Calculated properties

At the non-SCC DFTB (tight binding) level, the (100) surface of stishovite (SiO2) [P42/mnm] (4.2 Å film) shows a surface energy per unit area of 0.9 J m⁻². When SiO2 (phase not stated) is measured, the mean surface energy is 0.287 J/m² (surface free energy in vacuo). At the HSE06@PBE level, a sheet of HgGeBr6 shows an electron affinity of 5.1 eV. According to SevenNet-0 (machine-learned potential), the (100) surface of HfO2 [P42/nmc] (8.8 Å film) has a surface energy per unit area of 1.4 J m⁻². At the GGA-PBEsol level, A7 Sb(0001) (11.0 Å thick film) shows a mean NN distance of 2.922 Å, a film thickness t from the outermost nuclear positions of 8.922 Å and a shortest interatomic contact of 2.918 Å. According to GGA-PBEsol, AgPd2AuSn2(10-10) [P-3m1] (12.1 Å thick film) (remark: doubtful: the cells may differ in a second way, such as a distortion that only some of them made, so their differences needn't come from the stated change) has an E_vac − EF of 4.5 eV. At the r²SCAN level, a free-standing 2D crystal of ordered W0.5Mo0.5Se1.5Te0.25S0.25 (remark: doubtful: it includes the strain energy of another functional's geometry) shows a heat of formation of -0.6 eV atom⁻¹. At the r²SCAN level, RhNiAs [P4/nmm] shows a density of states N(E) averaged over approximately EF ± 0.2 eV of 0.148 states/eV per atom. According to GGA-PBEsol, KCuS2(100) [Cmcm] (10.8 Å thick film) has a mean NN distance of 2.408 Å, a film thickness t from the outermost nuclear positions of 8.056 Å and a shortest interatomic contact of 2.177 Å.